Crystal; Case; Method; Remark; Initial-state O 1s binding-energy shift (relative to its element's mean in the defect-free film) [eV]; Initial-state O 1s binding-energy shift (relative to the same atom without the defect) [eV]
non-crystalline In-Ga oxide of metal composition In:Ga = 2:1; "O atom (bonded to 3 Ga; 3.38 Å from the defect) at interstitial H (charge -1; as a hydroxyl; nearest metals Ga at 2.4 Å, In at 2.7 Å, In at 2.8 Å, Ga at 2.8 Å and In at 3.0 Å)"; r2SCAN; "not checked against measurements; a learned potential made the glass; it may ionize in a larger cell; metals trap two of the electrons, and in HSE06 such forms are almost never as stable as charge +1; without the cell's charged background, about 0.2 eV higher per unit of positive charge; with the core hole its sign may differ"; 0.49; 0.04